PBE gives tetragonal SrCuNiAs2 [No. 119] (+3% uniaxial strain along [100]) (remark: doubtful: it includes the strain energy of another functional's geometry) a strain energy per atom of -1.409 meV per atom. MACE-MPA-0+D3(BJ) (machine-learned potential) gives HfPtS2Se2 [P3m1] (+2% uniaxial strain along [1-100], other dimensions held) a strain energy per atom of 3.286 meV per atom and a σ_uniaxial (tensile > 0) of 2.429 GPa. PBE+D3(BJ) gives monoclinic Mg2ZnCl6 [No. 12] (+2% biaxial strain in the (100) plane, other dimensions held) a strain energy per atom of 2.358 meV per atom and a ⟨σ∥⟩ (tension positive) of 1.022 GPa. PET-OMat-S (machine-learned potential) gives monoclinic tungsten diphosphide (+2.25% shear strain between [010] and [001]) a strain energy per atom of 1.777 meV per atom and a τ of 1.807 GPa.